DFT results

Task: estimate the r2SCAN meta-GGA result for a (010)-oriented surface of Cs$_2$WO$_2$F$_4$ [C2/m] (thickness t = 12.3 Å).
Answer: ionization energy 5.91 eV

Task: estimate the DFT (PBEsol) result for a (010)-oriented surface of Bi$_2$InS$_4$Cl [C2/m] (thickness t = 9.7 Å).
Answer: ionization energy 5.76 eV

Q: What does r2SCAN meta-GGA give for a (010)-oriented surface of ScSbTe$_3$ [Pnma] (thickness t = 8.4 Å)?
A: The ionization energy is 5.17 eV.

Q: What does HISS give for the (100) surface of YSc4AlN6 [C2/m] (9.5 Å film)?
A: The ionization energy is 4.02 eV.

Q: What does HSE06 hybrid DFT give for an atomically thin sheet of ZrSnSe$_4$ (remark: doubtful)?
A: The ionization energy is 5.89 eV.

Q: What does r2SCAN meta-GGA give for a (11$\bar{2}$0)-oriented surface of Zn$_2$STe [R3m] (thickness t = 8.1 Å)?
A: The ionization energy is 5.74 eV.

Q: What does DFT (PBEsol) give for a (10$\bar{1}$0) thin film of Li$_3$YAs$_2$ (roughly 11 angstroms thick, using the ordered phase's crystallographic axes, outermost lithium atoms replaced by silver)?
A: The ionization energy is 4.85 eV.

Q: What does DFT (PBEsol) give for a (100)-oriented surface of Ag$_2$AlBO$_4$ [I$\bar{4}$] (thickness t = 4.8 Å)?
A: The ionization energy is 5.20 eV.